{"compound": "CuCrNI", "space_group": "R3m", "system": "at 2 GPa", "method": "LDA", "remark": "not the ground state", "net spin moment [μB per atom]": 0.79}
{"compound": "Li2CdCoF7", "space_group": "Ima2", "method": "r²SCAN", "net spin moment [μB per atom]": 0.00}
{"compound": "VSn3S7Se", "space_group": "P3m1", "system": "under biaxial strain of -1% in the (0001) plane", "method": "LDA", "net spin moment [μB per atom]": 0.09}
{"compound": "Co4NiAl5 intermetallic", "space_group": "P4/m", "system": "under biaxial strain of -1.2% in the (001) plane", "method": "PBE", "net spin moment [μB per atom]": 0.11}